At the CHGNet 0.3.0 (machine-learned potential) level, CuSr2Cl4I2 (space group #139) (under 1.5 GPa) shows a V/N of 30 Å³/atom.
At the PBE+D3(BJ) level, AuPAsBr (space group #160) shows a V/N of 24 Å³/atom.